Computed values

When the hcp Ru (112̄1)[11̄00] symmetrical tilt grain boundary containing Sn (on Ru sites, solute coverage 4.77 atoms/nm²) is calculated with LAK + Landauer transport (remark: the same calculation in r2SCAN missed its lab check on pure metals' clean boundaries; the solute changed the boundary's structure; may not be converged), the solute contribution to the specific grain boundary resistance is 0.314 fΩ m², the Sharvin-corrected specific resistance is 0.712 fΩ m², the average electron reflection coefficient is 52.8 % and the specific Landauer conductance (per unit area) is 0.7419 ×10¹⁵ S/m². When the reaction [C5H4N]* + MoO2Cl2 → Cl* + [C5H4N]MoO2Cl* at a full inhibitor layer of pyridine (bound by pyridine → C5H4N* + ½ H2; 4.5 per nm²), less one molecule per cell, on pristine TiN(100) (cell footprint 1.78 nm², gas pressure set to 10 Pa) is calculated with transition-state theory on optB88-vdW//r2SCAN+rVV10 (remark: not checked against measurements; from a constrained structure, not a true saddle; in the adsorbed product the ligand only bridges to the surface; the adsorbed precursor is ionized, so this holds only at about one per cell; the product can fall back, so it assumes a further step that takes 1 s; the top may be a constrained point on the way into the layer; with estimated vibrations), the log10 of net reaction events per site per second at 250 °C, disregarding competing reactions is -6.9, the log10 of net reaction events per site per second at 400 °C, disregarding competing reactions is -8.5 and the log10 of net reaction events per site per second at 550 °C, disregarding competing reactions is -9.5. We ran scalar-relativistic Hartree-Fock on a pair of neutral N and Bi atoms in vacuum (lowest state found, referenced to the free atoms) (remark: not checked against measurements) and found that its energy relative to the separated atoms at R = 0.5 Å is 956.8 eV, its energy relative to the separated atoms at R = 0.6 Å is 542.8 eV and its energy relative to the separated atoms at R = 0.7 Å is 321.8 eV. We ran HSE06 on r2SCAN geometries on an In atom (bonded to 5 O at 2.06 to 2.20 Å) in a-InGaZnO₄ at a low density of 4.75 g/cm³ (quenched structure 5, no defects) (remark: such values missed their lab check, which had only other elements; a learned potential made the glass; the sign means little, as η is near 1) and found that its ¹¹⁵In quadrupole coupling C_Q (eQV_zz/h) is 187 MHz. When the reaction Mo(EtCp)2* → Mo(cyclo[C(CH2CH2)CHCHCHCH])(EtCp)* + H* on Mo(110) is calculated with r2SCAN+rVV10//rev-vdW-DF2 (remark: this method puts whole depositions too far uphill), the reaction energy relative to isolated adsorbed species, without coadsorbate interactions is -0.55 eV. When gaseous PdCp(OH) (name: (cyclopentadienyl)(hydroxo)palladium) is calculated with ωB97M-V//ωB97X-D3(BJ), the proportion of Pd 4d character in the extra electron's orbital in the optimised anion structure is 53 %, the proportion of C 2p character in the extra electron's orbital in the optimised anion structure is 25 %, the proportion of O 2p character in the extra electron's orbital in the optimised anion structure is 11 %, the proportion of Pd 5s character in the extra electron's orbital in the optimised anion structure is 6 %, the weight of the relaxed anion's excess-electron orbital outside the span of the occupied free-atom shells is 6 % and the RMS radius of the excess-electron orbital in the relaxed anion is 1.8 Å. We ran transition-state theory on rev-vdW-DF2//r2SCAN+rVV10 (no better than guessing on published processes) on the initial uptake of bis(ethylcyclopentadienyl)ruthenium after the inhibitor thiophene (100 Pa; a layer with a one-molecule gap in each cell wherever it stays) on bare Ru(0001) versus methylated amorphous SiO₂ (a model of SiOCH), with 2.8 Si-CH₃ and 1.4 OH per nm² (gas-phase precursor at a pressure of 10 Pa) (remark: this method missed its lab check on sticking probabilities; first steps on ideal surfaces, not a film's selectivity; one patch of a glass that a learned potential made; the limits are for a further step that takes 1 s or no time; the slab may have a lower form; this approach missed its lab check on selectivity; uptake on Ru(0001) may be too high; uptake on SiOCH may be too high) and found that its lower bound on log10(r_uptake on Ru(0001) / r_uptake on SiOCH) at 150 °C is 18.3 and its upper bound of log_10(r_Ru(0001)/r_SiOCH), r = uptake rate, at 150 °C is 21.3. When HfF4 adsorbed on amorphous SiO2 with 2.1 OSiMe3 and 2.1 OH per nm² (coverage 0.69 per nm², intact) is calculated with rev-vdW-DF2//r2SCAN+rVV10 (remark: not checked against measurements; distant slab atoms move, so it may depend on the cell's size; one small patch, and a learned potential made the glass; the surface is metastable, as it has a lower form), the E_ads (negative for stable adsorption) is -1.08 eV. We ran PBE0-D3(BJ)//ωB97X-D3(BJ) on the electron-induced dipolar dissociation of gaseous CrO₂F₂ into F⁻ and CrO₂F⁺ (remark: not checked against measurements) and found that its Eth (thermochemical, 0 K) is 12.06 eV. We ran r2SCAN+rVV10 on a top Al atom (originally bonded to 3 O) carrying 3 Cl and 2 NH3 (the surface has 3 H on its O atoms) on clean a-Al₂O₃ (surface area of 1.11 nm² per cell) (remark: one patch of a glass that a learned potential made) and found that its atomic charge of Al from Bader analysis is 2.53 e, its overall QTAIM (Bader) charge of the ligands is -2.50 e, its outward movement of the Al atom is 1.96 Å, its shortest surface bond of the Al atom is 1.90 Å and its remaining surface coordination of the Al atom, ligands excluded is 1. We ran detailed balance with unit sticking on rev-vdW-DF2 on SiBr3N(CH3)2 adsorbed on Si-terminated NbSi2(10-12) (remark: this method missed its lab check on binding energies) and found that its log10(kd/s⁻¹) for desorption at 200 °C is 10.7, its log10(kd/s⁻¹) for desorption at 300 °C is 11.9 and its log10(kd/s⁻¹) for desorption at 400 °C is 12.8. When polar orthorhombic (Pca21) Hf0.5Zr0.5O2 with Sr on 3.12% of the cation sites and compensating vacancies on 1.56% of the O sites ((001) film at +1% biaxial strain, one quasi-random Zr16Hf15SrO63 cell, single domain, axis 1 the long one and 3 along the polarization as counted from fluorite) is calculated with PBEsol (remark: not checked against measurements), the C44 is 80 GPa, the C55 is 73 GPa and the C66 is 104 GPa. When MoOCl4 adsorbed on amorphous WO₃ with an OH density of 4.1 nm⁻², as a model of native W oxide (cell footprint 1.46 nm², gas pressure set to 10 Pa) is calculated with transition-state theory on optB88-vdW//r2SCAN+rVV10 (remark: not checked against measurements; one patch of a glass that a learned potential made), the base-10 logarithm of the equilibrium fractional coverage of the intact adsorbate at 250 °C, without reactions is -4.1. We ran HSE06 on r2SCAN geometries on an O atom (neighbours Ga at 1.83 Å (which has 5 O), In at 2.08 Å (5 O), In at 2.35 Å (5 O); 3.04 Å from the defect) at an O vacancy (charge +1; the missing O was bonded to 1 In and 2 Ga; nearest metals In at 1.7 Å, Ga at 2.0 Å, Ga at 2.0 Å, Ga at 3.6 Å and Ga at 3.8 Å) in amorphous In-Ga-Zn oxide (In:Ga:Zn = 1:2:1) (remark: a learned potential made the glass; this form is never the stable one in HSE06) and found that its atomic s spin population ρs in the PAW sphere is 0.007 electrons and its p-orbital spin population in the atom's PAW sphere is 0.037 electrons. We ran PBEsol on r2SCAN geometries on substitutional Al on the Mo site in amorphous MoN (avg. over sites) (remark: not checked against measurements; a learned potential made the glass; some hops differ from the host atom's; only 2 sites gave a value; sites were chosen for an easy hop of the host's atom) and found that its vacancy binding energy, Eb, with a neighbouring Mo vacancy (positive if attractive) is 0.52 eV and its activation energy offset from molybdenum self-diffusion by vacancy hopping (migration energy difference minus vacancy binding energy) is -1.15 eV. When Ta(NtBu)(NEt2)3 adsorbed on bare Ir(111) (molecular adsorption, coverage 0.63 nm⁻²) is calculated with vdW-DF2, the shortest Ta-Ir bond length between adsorbate and surface is 2.65 Å.